HSE06 predicts that amorphous TaSiYOxNy (Ta:Si:Y = 38:37:25, O:N = 60:40) (remark: a learned potential made the glass) has a computed electronic gap counting tail states of 3.63 eV.

r²SCAN+rVV10 predicts that amorphous Ta0.79Pb0.21O2.185 (remark: a learned potential made the glass) has a material density of 7.859 g cm⁻³, an elastic modulus of 73.2 GPa, an average cation coordination number of 5.75, a mean bond length of 2.099 angstrom and a formation energy E_f of -2.82 eV per atom.

r²SCAN with HSE06's shift predicts that amorphous Ag–Sb–Se (10 at.% Ag, 40 at.% Sb and 50 at.% Se) (remark: a learned potential made the glass) has a n(1550 nm) of 4.013.

r²SCAN+rVV10 gives amorphous N54Si46 at 3.144 g/cm³ (remark: a learned potential made the glass) an elastic modulus of 276 GPa, a mean bond length of 1.779 angstrom, a formation energy E_f of -0.972 eV per atom and a pressure (p) of 1.7 GPa.

r²SCAN predicts that amorphous SiMgOxNy (Si:Mg = 70:30, O:N = 51:49) (remark: a learned potential made the glass) has a total dielectric constant (electronic + ionic) of 8.78.

r²SCAN gives amorphous Ge0.35Se0.26S0.39 (remark: a learned potential made the glass) a total dielectric constant (electronic + ionic) of 7.51.

r²SCAN+D3 gives amorphous Ge0.32Si0.14Sb0.14S0.4 (remark: a learned potential made the glass) a computed bandgap energy with band tails omitted of 1.40 eV.

r²SCAN+rVV10 gives amorphous Al0.59B0.34Zr0.07O1.535 (remark: a learned potential made the glass) a material density of 3.053 g cm⁻³, an elastic modulus of 125 GPa, an average cation coordination number of 4.30, a mean bond length of 1.742 angstrom and a formation energy E_f of -3.01 eV per atom.